## rhombohedral Tl2ScGaCl6 (space group R-3)
DFT-HSE06 results
theoretical least direct gap: 3.64 eV
theoretical band gap with spin-orbit coupling: 3.46 eV
theoretical least direct gap with spin-orbit coupling: 3.52 eV

## tetragonal Cs2PbCdO4 (space group I-4)
DFT-HSE06 results
theoretical least direct gap: 2.33 eV
theoretical band gap with spin-orbit coupling: 2.35 eV
theoretical least direct gap with spin-orbit coupling: 2.35 eV

## K5CaTaP4 (space group Cc)
DFT-HSE06 results
theoretical least direct gap: 2.16 eV
theoretical band gap with spin-orbit coupling: 2.04 eV
theoretical least direct gap with spin-orbit coupling: 2.15 eV

## Ag3IrF6 (space group P21/c)
DFT-HSE06 results
theoretical least direct gap: 2.00 eV
theoretical band gap with spin-orbit coupling: 1.64 eV
theoretical least direct gap with spin-orbit coupling: 1.64 eV

## rhombohedral RbAcS2 (space group R-3m)
DFT-HSE06 results
theoretical least direct gap: 3.86 eV
theoretical band gap with spin-orbit coupling: 3.66 eV
theoretical least direct gap with spin-orbit coupling: 3.73 eV

## KCoVSe3 (space group P21/m)
DFT-HSE06 results
theoretical least direct gap: 1.03 eV

## abhurite (Sn21O6(OH)14Cl16)
DFT-HSE06 results
theoretical least direct gap: 4.00 eV
theoretical band gap with spin-orbit coupling: 3.93 eV
theoretical least direct gap with spin-orbit coupling: 3.95 eV

## monoclinic FeAsTe (space group P21/c)
DFT-HSE06 results
theoretical least direct gap: 1.61 eV
theoretical band gap with spin-orbit coupling: 1.52 eV
theoretical least direct gap with spin-orbit coupling: 1.59 eV

## monoclinic Sb5O7I (space group P21/c)
DFT-HSE06 results
theoretical least direct gap: 3.56 eV
theoretical band gap with spin-orbit coupling: 3.37 eV
theoretical least direct gap with spin-orbit coupling: 3.37 eV
measured: optical gap = 3.3 eV (2MC, single crystal, 298 K, optical absorption edge)

## cubic K4HF3 (space group Pm-3m)
DFT-r2SCAN results
theoretical least direct gap: 5.34 eV

## orthorhombic Ba4Ir3O10 (space group Cmce)
DFT-HSE06 results
theoretical least direct gap: 0.74 eV

## rhombohedral CH2CoO3 (space group R-3)
DFT-HSE06 results
theoretical least direct gap: 4.41 eV